Computed values

Q: What does DFT (PBE) give for B2 RuSi?
A: The near-Fermi-level density of states (DOS, window half-width ≈ 0.2 eV) is 0.131 states/eV per atom.

Task: estimate the PW91 result for CuIn<sub>4</sub> (No. 12) (at 6 GPa).
Answer: near-Fermi-level density of states (DOS, window half-width ≈ 0.2 eV) 0.407 states/eV per atom

Q: What does DFT (PBEsol) give for PtSi (No. 221)?
A: The near-Fermi-level density of states (DOS, window half-width ≈ 0.2 eV) is 0.326 states/eV per atom and the E − E(Pnma) is 445.1 meV atom⁻¹.

Q: What does rSCAN give for Cr<sub>2</sub>AlAs (No. 4) (-3% biaxial strain in the (100) plane)?
A: The near-Fermi-level density of states (DOS, window half-width ≈ 0.2 eV) is 0.617 states/eV per atom, the near-E<sub>F</sub> spin polarization is 16.46 % and the max. atomic spin moment m<sub>s</sub> is 1.792 Bohr magnetons.

Q: What does DFT (PBEsol) give for TiTaGe<sub>2</sub> (No. 25) (+1.2% biaxial strain in the (001) plane)?
A: The near-Fermi-level density of states (DOS, window half-width ≈ 0.2 eV) is 0.452 states/eV per atom, the average Fermi velocity is 6.111 10⁵ m/s, the energy relative to the unstrained structure is 2.962 meV atom⁻¹ and the average in-plane normal stress (+ tensile, − compressive) is 2.664 GPa.

Q: What does DFT (PBE) give for VNbO<sub>4</sub> (No. 65)?
A: The near-Fermi-level density of states (DOS, window half-width ≈ 0.2 eV) is 0.560 states/eV per atom, the near-E<sub>F</sub> spin polarization is 83.92 % and the max. atomic spin moment m<sub>s</sub> is 1.296 Bohr magnetons.

Q: What does r2SCAN meta-GGA give for MoGeSi (I4mm) (+1.5% uniaxial strain along [001])?
A: The near-Fermi-level density of states (DOS, window half-width ≈ 0.2 eV) is 0.105 states/eV per atom.

Q: What does MS2 give for NbMoS2Se2 (P-6m2) (-1.5% biaxial strain in the (0001) plane)?
A: The near-Fermi-level density of states (DOS, window half-width ≈ 0.2 eV) is 0.495 states/eV per atom.

Task: estimate the DFT (PBEsol) result for RbLiCuBr<sub>4</sub> (No. 119).
Answer: near-Fermi-level density of states (DOS, window half-width ≈ 0.2 eV) 0.399 states/eV per atom

Q: What does DFT (PBEsol) give for FePtNi<sub>4</sub> (No. 156)?
A: The near-Fermi-level density of states (DOS, window half-width ≈ 0.2 eV) is 1.406 states/eV per atom, the near-E<sub>F</sub> spin polarization is -73.15 % and the max. atomic spin moment m<sub>s</sub> is 2.510 Bohr magnetons.

Task: estimate the DFT-LDA result for a freestanding sheet of HfZrSn<sub>2</sub>Te<sub>8</sub>.
Answer: near-Fermi-level density of states (DOS, window half-width ≈ 0.2 eV) 0.371 states/eV per atom

Q: What does DFT (PBEsol) give for Hf2Zr3CN4 (R-3m)?
A: The near-Fermi-level density of states (DOS, window half-width ≈ 0.2 eV) is 0.294 states/eV per atom.